Simulation summary

titanium(IV) oxide-II, under biaxial strain of -1.2% in the (010) plane by Buckingham (force field) → strain energy per atom 3.375 meV/atom, average in-plane stress (σ_xx + σ_yy)/2 (tensile > 0) -4.545 GPa
Sc₃InAl₂N₆ (#99), under biaxial strain of +1.6% in the (001) plane, other dimensions fixed by DFT (PBE) → strain energy per atom 7.307 meV/atom, average in-plane stress (σ_xx + σ_yy)/2 (tensile > 0) 6.409 GPa
β-gallium monosulfide, +0.75% [11̄00] uniaxial strain by PBE+D3(BJ) → strain energy per atom 0.337 meV/atom, axial stress under uniaxial loading (tensile positive) 0.756 GPa
cubic caesium lead fluoride, -1% [111] uniaxial strain by MACE-MPA-0 (machine-learned potential) → strain energy per atom 0.230 meV/atom, axial stress under uniaxial loading (tensile positive) -0.316 GPa
Mo₂GaC MAX phase, under biaxial strain of -1.2% in the (0001) plane by PET-OMAD-S (machine-learned potential) → strain energy per atom 1.788 meV/atom, average in-plane stress (σ_xx + σ_yy)/2 (tensile > 0) -1.802 GPa
Cd₄SSeTe₂ (#6), under biaxial strain of +2.4% in the (001) plane by RPBE → strain energy per atom 5.169 meV/atom, average in-plane stress (σ_xx + σ_yy)/2 (tensile > 0) 1.338 GPa
Ti2NbVO8 (Immm), -2.4% biaxial strain in the (010) plane, other dimensions held by PET-OMat-S (machine-learned potential) → strain energy per atom 23.71 meV/atom, average in-plane stress (σ_xx + σ_yy)/2 (tensile > 0) -15.21 GPa
niobium oxide trichloride (#113), +3.6% [100] uniaxial strain by rev-vdW-DF2 → strain energy per atom 0.649 meV/atom, axial stress under uniaxial loading (tensile positive) 0.357 GPa
ordered Al₀.₇₅Ga₀.₂₅As (#215), under biaxial strain of -2.25% in the (111) plane, other dimensions fixed by MACE-MPA-0 (machine-learned potential) → strain energy per atom 14.95 meV/atom, average in-plane stress (σ_xx + σ_yy)/2 (tensile > 0) -4.735 GPa
ordered Hf₀.₅Zr₀.₅Se₂, 2D sheet, uniaxial ε = +3% along the shortest lattice translation by PET-MAD-S 1.6 (machine-learned potential) → strain energy per atom 7.011 meV/atom, in-plane uniaxial stress (+ tensile, − compressive) 1.798 N/m
tetragonal lead(II) titanate, under biaxial strain of -2% in the (001) plane by PET-OMat-S (machine-learned potential) → strain energy per atom 6.048 meV/atom, average in-plane stress (σ_xx + σ_yy)/2 (tensile > 0) -3.523 GPa
ordered GaP₀.₅Sb₀.₅ (#115), under biaxial strain of +0.5% in the (001) plane by PET-MAD-S 1.6 (machine-learned potential) → strain energy per atom 0.379 meV/atom, average in-plane stress (σ_xx + σ_yy)/2 (tensile > 0) 0.497 GPa
zinc-blende indium monobismuthide, under biaxial strain of +1% in the (110) plane by PET-OMat-S (machine-learned potential) → strain energy per atom 1.359 meV/atom, average in-plane stress (σ_xx + σ_yy)/2 (tensile > 0) 0.525 GPa
Ni₃Fe (#139), under biaxial strain of -2.4% in the (001) plane by CHGNet 0.3.0 (machine-learned potential) → strain energy per atom 4.918 meV/atom, average in-plane stress (σ_xx + σ_yy)/2 (tensile > 0) -3.132 GPa
TiMoS₄ (#187), applied [112̄0]–[11̄00] shear of +1.5% by r2SCAN+D3(BJ) → strain energy per atom 0.838 meV/atom, τ 0.989 GPa
alpha-quartz germanium(IV) oxide (#152), -0.75% [112̄0] uniaxial strain by DFT (PBE) → strain energy per atom 0.147 meV/atom, axial stress under uniaxial loading (tensile positive) -0.375 GPa
Rh2O3(II)-type diindium trioxide, under biaxial strain of -0.5% in the (100) plane by DFT (PBE) → strain energy per atom 0.548 meV/atom, average in-plane stress (σ_xx + σ_yy)/2 (tensile > 0) -1.152 GPa
Ba₂Ag₂PBi (#187), under biaxial strain of -0.75% in the (112̄0) plane by PET-MAD-S 1.6 (machine-learned potential) → strain energy per atom 0.928 meV/atom, average in-plane stress (σ_xx + σ_yy)/2 (tensile > 0) -0.631 GPa
Ta₂CrV₂N₅ (#156), +1% [0001] uniaxial strain by CHGNet 0.3.0 (machine-learned potential) → strain energy per atom 1.024 meV/atom, axial stress under uniaxial loading (tensile positive) 3.331 GPa
TiGeSiO₆ (#3), under biaxial strain of -2% in the (001) plane by rigid-ion Morse (force field) → strain energy per atom 6.182 meV/atom, average in-plane stress (σ_xx + σ_yy)/2 (tensile > 0) -2.972 GPa
high-temperature tetragonal niobyl phosphate, under biaxial strain of -3% in the (001) plane by DFT (PBE) → strain energy per atom 19.95 meV/atom, average in-plane stress (σ_xx + σ_yy)/2 (tensile > 0) -8.079 GPa
TiHf (Pmm2), +2% uniaxial strain along [100], other dimensions held by PET-OMat-S (machine-learned potential) → strain energy per atom 4.058 meV/atom, axial stress under uniaxial loading (tensile positive) 3.308 GPa
ordered Ge₁.₅Si₁.₅N₄ (#174), -1% [0001] uniaxial strain by DFT (PBEsol) → strain energy per atom 1.534 meV/atom, axial stress under uniaxial loading (tensile positive) -4.387 GPa
In₂S₂Se (#9), under biaxial strain of -4.5% in the (001) plane by PET-MAD-S 1.6 (machine-learned potential) → strain energy per atom 44.21 meV/atom, average in-plane stress (σ_xx + σ_yy)/2 (tensile > 0) -6.998 GPa
wurtzite gallium(III) antimonide (#186), under biaxial strain of +3.6% in the (0001) plane, other dimensions fixed by PET-MAD-S 1.6+D3(BJ) (machine-learned potential) → strain energy per atom 27.92 meV/atom, average in-plane stress (σ_xx + σ_yy)/2 (tensile > 0) 4.046 GPa
ordered Sn₀.₂₅Si₀.₇₅O₂ (#10), under biaxial strain of +1.6% in the (001) plane, other dimensions fixed by DFT (PBEsol) (remark: doubtful) → strain energy per atom 8.040 meV/atom
CdSnSi₂O₆ (#15), under biaxial strain of +2.4% in the (001) plane by SevenNet-l3i5 (machine-learned potential) → strain energy per atom 6.474 meV/atom, average in-plane stress (σ_xx + σ_yy)/2 (tensile > 0) 3.015 GPa
CuAu-ordered Al₀.₅Ga₀.₅As (#115), under biaxial strain of +3% in the (110) plane, other dimensions fixed by DFT (PBEsol) → strain energy per atom 18.17 meV/atom, average in-plane stress (σ_xx + σ_yy)/2 (tensile > 0) 4.108 GPa
MoCo₉ (#187), under biaxial strain of +1.6% in the (0001) plane, other dimensions fixed by SevenNet-0 (machine-learned potential) → strain energy per atom 8.504 meV/atom, average in-plane stress (σ_xx + σ_yy)/2 (tensile > 0) 7.315 GPa
Hf8Al4CN3 (P-3m1), +3% biaxial strain in the (0001) plane by DFT (PBEsol) (remark: doubtful) → strain energy per atom 24.32 meV/atom
stannic sulfide (#227), +1% [110] uniaxial strain by PET-MAD-S 1.6 (machine-learned potential) → strain energy per atom 0.497 meV/atom, axial stress under uniaxial loading (tensile positive) 0.693 GPa
SnSi₃CGe₃ (#8), under biaxial strain of +0.75% in the (010) plane by PET-OMAD-S (machine-learned potential) → strain energy per atom 1.133 meV/atom, average in-plane stress (σ_xx + σ_yy)/2 (tensile > 0) 1.189 GPa